When monoclinic AgAuGa4In2La2 (space group C2, #5) (+1.6% biaxial strain in the (001) plane) is calculated with HSE06, the volume per atom is 22.7 Å³/atom.

We ran MACE-MPA-0 (machine-learned potential) on rhombohedral BaIr2Ni (space group R3m, #160) and found that its K_0 is 88 GPa.

We ran r2SCAN on alpha-NaFeO2-type SrHfN2 (space group R-3m) and found that its ΔH_f is -1.60 eV atom⁻¹.

When orthorhombic IrPtVW (space group Pmmm, #47) is calculated with PBEsol, the Hill-averaged Poisson ratio is 0.260, the polycrystalline P-wave velocity is 5.562 km s⁻¹, the polycrystalline shear wave velocity is 3.167 km s⁻¹ and the θ_D from elastic constants is 432.5 K.

When orthorhombic CsHg2 (space group Imma, #74) is calculated with AM05, the average DOS within approximately ±0.2 eV of the Fermi level is 0.652 states/eV per atom.

When orthorhombic GeMg2N4Sn (space group Pmn2_1, #31) (-1% uniaxial strain along [100]) is calculated with PET-OMat-S+D3(BJ) (machine-learned potential), the E(ε) − E(0) is 0.925 meV/atom and the σ (uniaxial, tension positive) is -2.333 GPa.

When cubic AlLuMgY (space group F-43m, #216) is calculated with PBEsol (remark: without LO-TO splitting), the highest phonon wavenumber at q = 0 (without LO–TO splitting) is 244 1/cm.

We ran PBEsol on RuRh3Al4 (space group P4/mmm) (on the lattice of RuCo3Al4) and found that its average DOS within approximately ±0.2 eV of the Fermi level is 0.189 states/eV per atom.